CoAl5 (space group I4/mcm, tetragonal), neutral Al on the Co site (AlCo), supercell size: 24 atoms, chemical potential limit: Co-rich by r2SCAN → defect formation enthalpy ΔHf 3.26 eV
Rh4Pt (space group I4/m, tetragonal) by HSE06 (remark: doubtful: it includes the strain energy of another functional's geometry) → formation energy per atom -0.01 eV per atom